Within PET-OMat-S (machine-learned potential), La2NiZn in Amm2 (at 4.5 GPa) is found to have a lowest q = 0 optical phonon frequency ν$_{opt}$ (minus sign if imaginary) of 64.09 cm-1. Within r2SCAN+D3(BJ), HfZrTiTeS$_{5}$ in P1 (remark: doubtful) is found to have an average electron effective mass of 0.70 m₀.